Calculated properties

Fe6GaGe (P-6m2), under biaxial strain of -1% in the (0001) plane
functional: PBEsol
volume: 11.4 Å³ per atom